Simulation summary

formula  case  theory  remark  ¹⁷O C_Q [MHz]
a-InGaZnO4 cooled at a rate of 3 × 10¹² K/s  O atom (bonded to 3 In and 1 Ga; 3.10 Å from the defect) at an O vacancy holding two H (charge 0; as two H on metals; the missing O was bonded to 2 In and 1 Zn; nearest metals In at 2.0 Å, In at 2.1 Å, Zn at 2.2 Å, Ga at 2.9 Å and Zn at 3.3 Å)  LAK on r2SCAN geometries  such values missed their lab check; a learned potential made the glass  1.87